Computed values

amorphous Ga-Zn-O with Ga:Zn = 5:1, Ga atom (neighbours O at 1.83, 1.83 and 1.88 Å; H at 1.62 and 2.17 Å; nearest metal Ga at 3.05 Å; 1.62 Å from the defect) at an O vacancy holding two H (charge 0; as two H on metals; the missing O was bonded to 3 Ga; nearest metals Ga at 1.7 Å, Ga at 1.9 Å, Ga at 2.3 Å, Ga at 3.3 Å and Ga at 3.4 Å)
functional: LAK ΔSCF on r2SCAN geometries
remark: not checked against measurements; a learned potential made the glass
core-level Ga 2p binding-energy shift (relative to its element's mean in the defect-free film): 0.21 eV

amorphous In-Ga-O with In:Ga = 1:5, Ga atom (neighbours O at 1.78, 1.85, 1.91 and 1.96 Å; nearest metal In at 3.10 Å; 1.64 Å from the defect) at an O vacancy (charge +2; the missing O was bonded to 3 Ga; nearest metals Ga at 1.6 Å, Ga at 2.4 Å, Ga at 3.1 Å, In at 3.3 Å and Ga at 3.6 Å)
functional: HSE06 ΔSCF on r2SCAN geometries
remark: not checked against measurements; a learned potential made the glass; includes a lasting rearrangement of the glass; without the cell's charged background, about 0.2 eV higher per unit of positive charge
core-level Ga 2p binding-energy shift (relative to its element's mean in the defect-free film): 0.18 eV

a-In–Ga–Zn–O with cation ratio In:Ga:Zn = 1:4:1, Ga atom (neighbours O at 1.89, 1.93, 1.95, 2.01 and 2.28 Å; H at 1.77 Å; nearest metal Ga at 2.97 Å; 1.77 Å from the defect) at interstitial H (charge -1; as H on metal; nearest metals Ga at 1.8 Å, In at 1.9 Å, Ga at 2.2 Å, Ga at 3.2 Å and Ga at 3.3 Å)
functional: r2SCAN ΔSCF
remark: not checked against measurements; a learned potential made the glass; usually not the lowest form at this charge; includes a lasting rearrangement of the glass; without the cell's charged background, about 0.2 eV higher per unit of positive charge
core-level Ga 2p binding-energy shift (relative to its element's mean in the defect-free film): -0.34 eV

amorphous Ga-Zn-O with Ga:Zn = 2:1, Ga atom (neighbours O at 1.81, 1.82, 1.82 and 1.85 Å; nearest metal Zn at 3.14 Å), defect-free, quenched sample 5
functional: LAK ΔSCF on r2SCAN geometries
remark: not checked against measurements; a learned potential made the glass
core-level Ga 2p binding-energy shift (relative to its element's mean in the defect-free film): -0.30 eV

gallium(III) nitride, lead-on-gallium substitution, charge -1, atom: Ga with 4 N at 1.89 to 1.97 Å, 3.3 Å from the defect
functional: HSE06 ΔSCF on r2SCAN geometries
remark: such values missed their lab check, which had only other elements
core-level Ga 2p binding-energy shift (relative to the perfect crystal): -0.51 eV